First-principles data

| Formula | Symmetry | Case | Theory | Remark | Result |
|---|---|---|---|---|---|
| PdIn2 | P4/mmm | - | LAK | - | volume 23.2 Å³ per atom |
| CoNiGe2Si2 | R-3m | - | r²SCAN+rVV10 | - | volume 13.7 Å³ per atom |
| ScRuCo2C | No. 123 | -2% biaxial strain in the (001) plane | PBEsol+DMFT | - | largest lasting moment of a d shell in the paramagnet 0.324 μB; largest instantaneous moment of a d shell 1.482 μB; mass enhancement of the quasiparticles 1.671 |
| ScBi3Se2Te4 | No. 6 | - | mBJ | - | mean electron effective mass 0.28 electron masses |
| AuCuHgGeS4 | I-4 | - | HSE | - | mean electron effective mass 0.11 electron masses |
| B2PAs | No. 26 | +2.4% biaxial strain in the (001) plane | MN12-SX | - | theoretical band gap 1.31 eV |
| Sc2Ge | No. 194 | - | DFT-LDA | - | formation energy -0.71 eV per atom |
| WC-type NbN | No. 187 | +3% shear strain between [11-20] and [1-100] | HSE | - | density of states within about 0.2 eV of the Fermi level 0.030 states/eV per atom; energy relative to the unstrained cell 6.571 meV/atom; shear stress 6.656 GPa |
| LaLuP2 | No. 123 | - | PET-MAD-S 1.6 (machine-learned potential) | - | formation energy -1.73 eV per atom |
| TaVRu2 | No. 123 | on the lattice of ZrVRu2 | PBEsol+SOC | - | density of states within about 0.2 eV of the Fermi level 1.459 states/eV per atom; largest spin moment on one atom 1.157 μB; largest orbital moment on one atom, in size 0.012 μB |
| MgPtCu2 | No. 123 | - | DFT-LDA | without LO-TO splitting | highest zone-center phonon frequency 339 cm⁻¹ |
| Ti4VC4 | I4/m | on the lattice of Ti4HfC4 | SCAN | - | density of states within about 0.2 eV of the Fermi level 0.541 states/eV per atom |
| K2BeGeTe4 | No. 82 | - | rSCAN | - | mean electron effective mass 2.93 electron masses |
| SrAgPO4 | No. 63 | - | r²SCAN | - | density 4.891 g/cm³; mean distance to the nearest neighbour 1.797 Å; lattice constant a 5.867 Å; lattice constant b 9.416 Å; lattice constant c 7.140 Å; mean distance from P to its 4 nearest neighbours 1.548 Å |
| Ga3B2As4Sb | R3m | - | HSE | doubtful: it includes the strain energy of another functional's geometry | formation energy 0.00 eV per atom |
| NbCoGa2 | No. 123 | on the lattice of VCoGa2 | r²SCAN+rVV10 | - | density of states within about 0.2 eV of the Fermi level 0.371 states/eV per atom; mean Fermi velocity 5.141 10⁵ m/s; spin polarisation near the Fermi level 15.10 %; largest spin moment on one atom 0.604 μB |